* RuCp2 adsorbed on bare amorphous InGaZnO4, adsorbed as the whole molecule, 0.86 per square nanometre: r2SCAN+rVV10 (remark: one small patch, and a learned potential made the glass; a bond of the surface opens) shortest Ru-In bond length between adsorbate and surface 2.82 Å, largest change in Ru–C bond distance upon adsorption 0.070 Å, largest-magnitude change in C-C bond length on adsorption (signed) 0.013 Å